First-principles data

DFT (r2SCAN) predicts that C at the bcc Mo Σ9 (114)[1-10] symmetric tilt GB (most energetically favourable interstice, solute density of one atom per 0.84 nm²) (remark: this method missed its lab check) has an E$_{seg}$ vs. interstitial solute in bulk Mo (E$_{seg}$ < 0: segregation favored) of -2.74 eV.